(010) La4RuAu surface [C2/c], 12.7 Å film | PET-OMAD-S (machine-learned potential) | surface energy γ 0.56 J/m2
copper indium ditelluride [I-42d], Sb_In defect, 1 in 8 | r²SCAN+rVV10 | ΔE_sub 1.86 eV
Hf4FeP [P4/mcc], Cl substituting for P, 1 in 4 | DFT (PBEsol) | density of states within about 0.4 eV of the Fermi energy 0.939 states/eV per atom
Ta3B4 [Immm], Y_Ta defect (7-fold site), 1 in 15 | DFT (PBEsol) | density of states within about 0.4 eV of the Fermi energy 0.246 states/eV per atom
Li3PrSb2 [P-3m1] | DFT (PBEsol) | formation energy from the elements -0.83 eV atom⁻¹
TiPdNiSn [F-43m], (110) surface, 4.4 Å film | WC (remark: doubtful: it includes the strain energy of another functional's geometry) | surface energy γ 1.51 J/m2
tetragonal tungstia [P4/ncc], Te_W defect, 1 in 8 | DFT-LDA | calculated largest eigenvalue gap in the neighborhood of the Fermi level 0.861 eV | calculated electronic gap between occupied and empty levels 0.861 eV; vs experiment: undoped WO3 (P21/c): band gap 2.8 eV (approximate)
Ti4SbN2S [P-6m2], (11-20) surface, 6.4 Å film | DFT (r2SCAN) | average distance from each atom to its closest neighbor 2.169 Å | vertical distance between the film's topmost and bottommost nuclei 5.672 Å | shortest interatomic distance 1.968 Å
InGaSSe [Cm] | r²SCAN+D3(BJ) | formation energy from the elements -0.67 eV atom⁻¹
HfZrS3Te [P-3m1], Cl substituting for S (site 3 of 3), 1 in 18 | optB88-vdW | density of states within about 0.4 eV of the Fermi energy 0.283 states/eV per atom
AgSnMnTe3 [P21/m] | DFT (PBEsol) | density of states within about 0.4 eV of the Fermi energy 0.403 states/eV per atom | spin polarisation in the vicinity of the Fermi level 36.09 % | G_VRH 13.46 GPa | VRH-averaged elastic modulus E 37.03 GPa | maximum spin magnetic moment on a single atom 3.812 μB | Voigt-Reuss-Hill Poisson ratio ν_VRH 0.375
(110) Mg4Pd5Au surface [P4/mmm], 6.8 Å film | DFT (PBEsol) | work function φ 4.39 eV
CeCoC2 [Cc] | DFT (PBEsol) | density of states within about 0.2 eV of the Fermi energy 1.567 states/eV per atom
(11-20) ZnMoN2 surface [P63/mmc], 4.3 Å film | DFT (r2SCAN) | calculated electronic band gap 0.27 eV
In2GaSb3 [P21], Cd_Ga defect, 1 in 4 | MACE-MPA-0 (machine-learned potential) | ΔE_sub 0.29 eV
(101) Ta5Rh4Pt surface [P4/mmm], 11.2 Å film | AM05 | density of states within about 0.2 eV of the Fermi energy 0.784 states/eV per atom
(110) Ba3Sc2Bi4 surface [C2/m], 13.8 Å film | HSEsol (remark: doubtful: the k-mesh, or the interpolation on it, may be too coarse) | electron affinity (EA) 2.77 eV
SrCaNF [R3m] | DFT (PBEsol) (remark: doubtful) | hole eff. mass (directional harmonic avg.) 2.779 m_0
IrS2O8 [C2/m], Cl_O defect (site 1 of 3), 1 in 24 | r²SCAN50 (remark: doubtful) | calculated largest eigenvalue gap in the neighborhood of the Fermi level 4.106 eV
ZrNb2WN4 [P3m1], Ta substituting for Nb (site 1 of 2), 1 in 8 | PET-OMat-S (machine-learned potential) | ΔE_sub -0.13 eV
(110) CaYAuSn surface [F-43m], 7.8 Å film | PET-MAD-S 1.6 (machine-learned potential) | surface energy γ 0.83 J/m2
ordered RuGe0.25Si0.75 [P4/mmm] | SG4 | density of states within about 0.2 eV of the Fermi energy 0.164 states/eV per atom
HfCoSi [I4/mmm] | MACE-MPA-0 (machine-learned potential) | G_VRH 85.14 GPa | VRH-averaged elastic modulus E 216.1 GPa | elastic modulus C11 227.4 GPa | elastic modulus C12 102.0 GPa | elastic modulus C13 122.4 GPa | elastic modulus C33 261.7 GPa
CrAlSe3 [P21/m], ultrathin sheet, 1 layer | r²SCAN+rVV10 | formation energy from the elements -0.84 eV atom⁻¹